First-principles data

Q: What does r2SCAN+D3(BJ) give for S2 Se2 Sn1 V1 in Cm?
A: The lattice constant a is 13.32 Å, the lattice constant b is 3.541 Å and the lattice constant c is 6.395 Å.

Q: What does r2SCAN give for Hf at the Lu position in alpha-KLuW2O8 (1/4 substitution)?
A: The lattice constant a is 10.63 Å, the lattice constant b is 10.24 Å, the lattice constant c is 7.348 Å, the mean distance from the doped site to its 6 nearest neighbours is 2.130 Å and the change in volume per atom is -1.769 %.

Task: estimate the r2SCAN result for F at the Cl position (site 2 of 2) in Ag1 Cl6 Na2 Pb1 in R3 (1/24 substitution).
Answer: lattice constant a 6.916 Å, lattice constant c 18.77 Å, mean distance from the doped site to its 4 nearest neighbours 2.485 Å and change in volume per atom -1.054 %

Q: What does r2SCAN give for AlVO4 in C2/m?
A: The lattice constant a is 11.68 Å, the lattice constant b is 3.606 Å, the lattice constant c is 6.349 Å, the density is 3.703 g/cm³, the mean distance to the nearest neighbour is 1.761 Å and the β of the conventional cell is 107.8 °.

Task: estimate the r2SCAN result for Te substituting for Se (next to 2 Cd and 2 Zn) in CdZn3Se4 in Amm2 (1 in 16).
Answer: lattice constant a 4.094 Å, lattice constant b 8.237 Å, lattice constant c 11.65 Å, mean distance from the doped site to its 4 nearest neighbours 2.660 Å and change in volume per atom 1.473 %

Task: estimate the PBEsol result for Ni at the Co position (site 2 of 3) in Co7 Rh1 in P-6m2 (1/21 substitution).
Answer: lattice constant a 5.003 Å, lattice constant c 4.017 Å, mean distance from the doped site to its 12 nearest neighbours 2.490 Å and change in volume per atom -0.004 %

Q: What does r2SCAN give for Cd2 Hg1 Se3 in P21?
A: The lattice constant a is 4.354 Å, the lattice constant b is 7.106 Å and the lattice constant c is 11.49 Å.

Task: estimate the HSE06 result for Ag substituting for Cu in YCuSTe in R-3m (12.5% Ag).
Answer: lattice constant a 4.421 Å, lattice constant c 33.98 Å, mean distance from the doped site to its 4 nearest neighbours 2.806 Å and change in volume per atom 1.145 %

Task: estimate the r2SCAN result for stannite Cu2HgSiTe4 in I-42m.
Answer: lattice constant a 6.151 Å and lattice constant c 11.85 Å
As measured, it has a = 6.092, c = 11.831 Å (stannite, 300 K).

Q: What does r2SCAN give for gamma′-Ni3Al in Pm-3m?
A: The lattice constant a is 3.526 Å, the density is 7.691 g/cm³, the mean distance to the nearest neighbour is 2.493 Å and the mean distance from Ni to its 12 nearest neighbours is 2.493 Å.
Experiment gives it a = 3.568 Å (L12) and a density of 7.5 g/cm³.

Task: estimate the PBEsol result for Al3 Au4 in Fmmm.
Answer: lattice constant a 4.879 Å, lattice constant b 4.882 Å, lattice constant c 19.05 Å, density 12.72 g/cm³, mean distance to the nearest neighbour 2.627 Å and mean distance from Au to its 10 nearest neighbours 2.799 Å

Q: What does r2SCAN give for La3ZnO in Imma?
A: The lattice constant a is 7.209 Å, the lattice constant b is 10.07 Å and the lattice constant c is 6.949 Å.

Task: estimate the r2SCAN result for Ag3 Al8 Y3 in C2/m.
Answer: lattice constant a 13.45 Å, lattice constant b 9.722 Å and lattice constant c 4.379 Å

Q: What does r2SCAN give for C5 Mo1 Si2 Ta2 in P3m1?
A: The lattice constant a is 3.214 Å and the lattice constant c is 13.80 Å.

Task: estimate the r2SCAN result for Zn at the Ga position (site 2 of 3) in Ag3 Al1 Ga2 Se6 in I-4 (1/4 substitution).
Answer: lattice constant a 5.994 Å, lattice constant c 32.96 Å, mean distance from the doped site to its 4 nearest neighbours 2.442 Å and change in volume per atom -0.463 %

Q: What does r2SCAN give for Mn5Si3-type Zr5Si3 in P63/mcm?
A: The lattice constant a is 7.991 Å and the lattice constant c is 5.579 Å.
When it is measured, a = 7.885, c = 5.558 Å (Mn5Si3 type).